Calculated properties

We ran DFT-HSE06 on lutetium(III) phosphate(0 0 1) (space group I4₁/a, No. 88) (11.0 Å film) and found that its theoretical smallest direct gap is 6.698 eV. Experiment gives bulk LuPO4 (I41/amd) a band gap of 8.27 eV (approximate).
When Mg₂GeSi₂O₈(0 0 1) (space group C2/m, No. 12) (22.9 Å film) is calculated with DFT-HSE06, the theoretical smallest direct gap is 4.269 eV.
When CdGePAs (space group Cc, No. 9) is calculated with HSEsol, the theoretical smallest direct gap is 0.945 eV.
When Al₅P₂As₂Sb(0 1 0) (space group Cm, No. 8) (8.0 Å film) is calculated with optB86b-vdW, the theoretical smallest direct gap is 1.319 eV.
When Bi₂CuCs₅(112̄0) (space group R3̄m, No. 166) (9.7 Å film) is calculated with HISS+SOC (remark: doubtful: the gap is so narrow that the bands may be crossed or inverted), the theoretical smallest direct gap is 0.147 eV.
We ran DFT-HSE06 on RbNaPb2As2 (space group P3m1) and found that its theoretical smallest direct gap is 0.764 eV.
When Ti₂N₂S (space group Cmc2₁, No. 36) is calculated with optPBE-vdW, the theoretical smallest direct gap is 1.361 eV.
When a (100) slab of In₂Sr₂O₅ (about 14 Å thick (on the ordered crystal's own axes), with Ba for the outermost Sr) is calculated with HISS, the theoretical smallest direct gap is 3.870 eV.
We ran optPBE-vdW on the (11-20) surface of FrZnBi (space group P-6m2) (9.4 Å film) and found that its theoretical smallest direct gap is 0.576 eV.
When ordered Cd₀.₄Zn₀.₆S(1 0 0) (space group C2, No. 5) (13.2 Å film) is calculated with DFT-HSE06, the theoretical smallest direct gap is 2.183 eV.
We ran r2SCAN+D3(BJ)-ATM on SnTi₂O₆(101̄1) (space group P3̄1m, No. 162) (12.4 Å film) and found that its theoretical smallest direct gap is 2.849 eV.
When B4 magnesium monosulfide(112̄0) (10.1 Å film) is calculated with DFT-HSE06, the theoretical smallest direct gap is 4.513 eV.
We ran DFT-HSE06 on a two-dimensional (2D) nanosheet of Ge₆SnSe₈ (space group R3̄, No. 148) (2 layers) and found that its theoretical smallest direct gap is 1.302 eV.
When the (010) surface of Cd4HgS3Se2 (space group R3m) (8.4 Å film) is calculated with DFT-HSE06, the theoretical smallest direct gap is 2.236 eV.
We ran DFT-PBEsol on Pb₂OF₂(1 0 0) (space group P4₂/nmc, No. 137) (8.2 Å film) and found that its theoretical smallest direct gap is 3.468 eV.
We ran r2SCAN+D3(BJ)+SOC on Ga₄NP₂As(112̄0) (space group P3m1, No. 156) (9.3 Å film) (remark: doubtful: the cells may differ in a second way, such as a distortion that only some of them made, so their differences needn't come from the stated change) and found that its theoretical smallest direct gap is 1.380 eV.
We ran DFT-r2SCAN on K2NiF4-type calcium orthosilicate(0 0 1) (5.8 Å film) and found that its theoretical smallest direct gap is 3.670 eV.
We ran WC on VTlCs₂Se₄ (space group I4̄2m, No. 121) and found that its theoretical smallest direct gap is 1.576 eV.
When ZnNaCsS₂(1 0 0) (space group C2/c, No. 15) (10.0 Å film) is calculated with DFT-PBEsol, the theoretical smallest direct gap is 1.604 eV.
When the (001) surface of KLiCu2Br4 (space group I222) (12.5 Å film) is calculated with HSE12s, the theoretical smallest direct gap is 3.909 eV.
We ran DFT-r2SCAN on Pb₂HgBr₄(1 1 0) (space group C2/m, No. 12) (4.2 Å film) and found that its theoretical smallest direct gap is 2.900 eV.
We ran r2SCAN+D4 on a two-dimensional (2D) nanosheet of SbSe₂ (space group C2/m, No. 12) (4 layers) and found that its theoretical smallest direct gap is 1.254 eV.
When Al₂InP₂As (space group I4̄m2, No. 119) is calculated with DFT-r2SCAN, the theoretical smallest direct gap is 2.129 eV.
We ran DFT-HSE06 on the (11-20) surface of KAuCl2 (space group P63/mmc) (5.0 Å film) and found that its theoretical smallest direct gap is 5.027 eV.